Computed values

Q: What does r2SCAN give for a neutral Y vacancy in YIn2N3 (P-3m1) (24-atom cell, from the pure elements) (remark: doubtful: it includes the strain energy of another functional's geometry)?
A: The E$_{form}$ is 8.63 eV.

Q: What does vdW-DF give for the neutral V$_\text{Ge}$ defect (site 7 of 7) in triclinic Ge$_7$Si$_5$ (P1) (Si-rich environment, 24 atoms per supercell) (remark: doubtful: it includes the strain energy of another functional's geometry)?
A: The E$_{form}$ is 1.84 eV.

Q: What does r2SCAN give for the neutral H$_\text{i}$ defect in rhombohedral InBP$_2$ (R3m) (28 atoms per supercell, pure elements as reference)?
A: The E$_{form}$ is -0.08 eV.

Task: estimate the PET-MAD-S 1.6 (machine-learned potential) result for the neutral Al$_\text{Rh}$ defect in tetragonal IrRhAl$_2$ (P4/mmm) (32 atoms per supercell, pure elements as reference).
Answer: E$_{form}$ 2.53 eV

Task: estimate the PBEsol result for the neutral V$_\text{Cu}$ defect (6-fold site) in CaCu5-type LaCu$_5$ (P6/mmm) (La-rich environment, 36 atoms per supercell).
Answer: E$_{form}$ 0.77 eV

Task: estimate the r2SCAN result for the neutral V$_\text{Pb}$ defect in tetragonal Pt$_5$InPb (P4/mmm) (28 atoms per supercell, pure elements as reference) (remark: doubtful: it includes the strain energy of another functional's geometry).
Answer: E$_{form}$ 3.90 eV

Task: estimate the MACE-MPA-0 (machine-learned potential) result for the neutral V$_\text{Be}$ defect (site 2 of 3) in tetragonal Be$_{12}$Pt (I4/mmm) (Pt-rich environment, 52 atoms per supercell).
Answer: E$_{form}$ 0.49 eV

Q: What does PBEsol give for a neutral F vacancy in Pb2F2ClBr (P4mm) (24-atom cell, from the pure elements)?
A: The E$_{form}$ is 4.84 eV.

Q: What does PBE give for a neutral B interstitial in CsCl-type MgRh (Pm-3m) (32-atom cell, Mg-rich)?
A: The E$_{form}$ is 0.06 eV.

Task: estimate the PBE result for the neutral V$_\text{O}$ defect (site 1 of 4) in monoclinic GeSiO$_4$ (P2$_1$) (24 atoms per supercell, pure elements as reference) (remark: doubtful: it includes the strain energy of another functional's geometry).
Answer: E$_{form}$ 4.71 eV

Q: What does r2SCAN give for the neutral Co$_\text{Fe}$ defect in trigonal FeCoNi (P3m1) (27 atoms per supercell, pure elements as reference) (remark: doubtful: it includes the strain energy of another functional's geometry)?
A: The E$_{form}$ is -0.08 eV.

Q: What does r2SCAN give for the neutral Se$_\text{i}$ defect in B3 BeSe (Se-rich environment, 54 atoms per supercell) (remark: doubtful: it includes the strain energy of another functional's geometry)?
A: The E$_{form}$ is 5.00 eV.

Task: estimate the r2SCAN+rVV10 result for a neutral S-on-Se antisite (site 4 of 4) in WSSe (P3m1) (36-atom cell, from the pure elements) (remark: doubtful: it includes the strain energy of another functional's geometry).
Answer: E$_{form}$ -0.67 eV

Task: estimate the PBE result for a neutral Zr vacancy (site 4 of 4) in HfZr7N8 (C2/m) (32-atom cell, from the pure elements) (remark: doubtful).
Answer: E$_{form}$ 2.42 eV

Q: What does PBEsol give for the neutral V$_\text{Ga}$ defect (next to 1 C and 3 O) in trigonal Ga$_2$CO (P3m1) (36 atoms per supercell, pure elements as reference)?
A: The E$_{form}$ is -0.04 eV.

Task: estimate the PBEsol result for the neutral In$_\text{P}$ defect in tetragonal In$_2$AsP (P-4m2) (32 atoms per supercell, pure elements as reference).
Answer: E$_{form}$ 2.22 eV